DFT results

r2SCAN run on C impurity at the Sigma 3 (111) symmetric tilt boundary about [1-10] in bcc Mo, 0.69 nm² per solute atom (remark: this method missed its lab check) finished: solute binding energy at the most stable site relative to an interstitial site in bulk Mo, negative if bound = -2.44 eV
r2SCAN run on boron segregated at the Mo(110)∥TiN(001) coincidence interface, energetically preferred interstitial site, solute coverage of one atom per 0.84 nm², surface unit cells matched 12:10, relative rotation 26.2°, -1.9% and -4.1% strain on TiN (remark: not checked against measurements; an idealized interface, with no sites tried inside the TiN) finished: solute binding energy relative to an interstitial site in bulk Mo, negative if bound = -4.03 eV